Calculated properties

## amorphous InGaZnO4, In atom (bonded to 7 O; 2.75 Å from the defect) at interstitial H (charge +1; as a hydroxyl; nearest metals Zn at 2.2 Å, Zn at 2.4 Å, Zn at 2.7 Å, In at 2.7 Å and In at 2.9 Å)
r2SCAN meta-GGA results
remark: such values missed their lab check, which had only other elements; a learned potential made the glass
quadrupole coupling C_Q of ¹¹⁵In: -228 MHz
field-gradient asymmetry η: 0.77